Computed values

| Crystal | Symmetry | Case | Method | Remark | Result |
|---|---|---|---|---|---|
| potassium sodium tin chloride (KNaSn$_2$Cl$_6$) | No. 146 | Sn$_\text{i}^{×}$, 30-atom supercell | DFT-HSE06 | - | calculated maximum gap around the Fermi energy 2.102 eV; calculated gap between the highest occupied and lowest unoccupied levels 2.102 eV |
| Ba-Cd compound Ba$_2$Cd | No. 139 | - | vdW-DF3-opt1 | - | electronic density of states near the Fermi level (within about 0.4 eV) 1.052 states/eV per atom |
| Sc2InS4 | I41/amd | O substituting for S, 1 in 16 | DFT-HSE06 | - | substitutional energy -2.73 eV |
| Mg3Cd5Te8 | Pm | neutral Mg vacancy (site 1 of 3), 32-atom cell | DFT-PBEsol | doubtful | net spin magnetic moment per cell 0.304 μ_B; maximum atom-resolved spin moment 0.058 μ_B |